DFT results

Task: estimate the r2SCAN result for In(CN2)F (space group Cmmm).
Answer: theoretical density 3.94 g/cm³, decomposition energy (negative if stable) 24 meV atom⁻¹ and cohesive energy of the solid 4.84 eV atom⁻¹